PBEsol predicts that Si: silicon with 2 Sn added and 3 Si removed, structure 2ba9f5 has a total energy change from the initial state of -0.11 eV.

PBEsol gives WS2: monolayer WS2 with 3 S removed, structure 858de2 a total energy change from the initial state of -0.15 eV.

PBEsol gives HfO2: the (−111) surface of monoclinic HfO2 with 2 Cl, 2 F and 2 H added, structure 4c2b5b a total energy change from the initial state of 0.01 eV.

PBEsol predicts that GaN: GaN with 2 C and 1 Si added, and 1 Ga and 1 N removed, in charge state +2, structure 7e5a46 has a total energy change from the initial state of -1.32 eV.

PBEsol gives SiC: 4H-SiC with 3 C removed, structure a740ee a total energy change from the initial state of -0.77 eV.

PBEsol gives AlN: AlN with 5 N added, in charge state +2, structure a9b2ab a total energy change from the initial state of 0.75 eV.